Compound	Space group	System	Method	Remark	Result
olivine lithium iron arsenate	Pnma	-	PBEsol	-	crystal density 4.336 g/cm3; average nearest-neighbor distance 1.826 Å; length of lattice vector a 10.49 Å; b-axis length 6.019 Å; lattice parameter c 4.894 Å; average distance from the As site to its 4 nearest neighbors 1.743 Å
SiGe	P3m1	-	Tersoff (force field)	-	G_VRH 56.43 GPa; VRH-averaged elastic modulus E 139.0 GPa; stiffness matrix element C11 165.9 GPa; stiffness matrix element C12 53.30 GPa; stiffness matrix element C13 40.33 GPa; stiffness matrix element C33 176.9 GPa
Au2CuIn3Sn6	Cm	-	PBE	-	DOS within ~0.4 eV of EF 0.446 states/eV per atom
O3-sodium cobalt oxide	-	-	SCAN	-	average volume per atom 9.3 Å³/atom
ZnCdSeTe	I-4m2	-	Stillinger-Weber (force field)	-	average volume per atom 28.0 Å³/atom
InScSi2O7	C2	+1% biaxial strain parallel to (010)	PBEsol	-	longest Si bond length in the first coordination shell 1.650 Å; lattice strain perpendicular to the (010) planes -1.091 %
La2ScTaO7	Cmmm	-	PET-MAD-S 1.6 (machine-learned potential)	-	average volume per atom 14.2 Å³/atom
ordered W0.75Mo0.25S2	Imm2	-1% biaxial strain parallel to (010)	r2SCAN	doubtful	electron effective mass 0.51 mₑ
In2Au2O3Te3	C2	-	PBEsol	-	average distance from the Te site to its 2 nearest neighbors 2.790 Å
Al3CuNi	P3m1	-	PBE	-	formation enthalpy -0.43 eV/atom
Bi2Te2Se	-	sheet	PET-MAD-S 1.6 (machine-learned potential)	without LO-TO splitting	highest-frequency Γ mode without LO–TO splitting 169 cm-1
KTaO2S	P4/mmm	-	HSE06	-	calculated band gap 1.29 eV